First-principles data

tetragonal Mg8Ag6AlGa [No. 139] by PBEsol (remark: doubtful: the cell and its end members may not have kept one structure) => energy of mixing ΔE_mix (reference states: Mg4Ag3Ga and Mg4Ag3Al, both in space group P4/mmm) 1.818 meV per atom